First-principles data

Within GGA-PBEsol, the band of the antisymmetric deformation of SiH3 bonded to C (mixed with the umbrella of SiH3 bonded to C; 2 modes per cell) at the reacting site after the step SiH4(g) → SiH3* + H* (at the two atoms of one dimer (bare Si and bare C)) on bare Si(001) slab with the (2×1) reconstruction (cell area 2.4 nm²) (remark: not checked against measurements; the product may have lower forms) is found to have an IR intensity per cell with the field normal to the surface of 0.1 km/mol.